YMgInGe2 (space group P3m1); r2SCAN meta-GGA; mean atomic volume: 23 Å^3/atom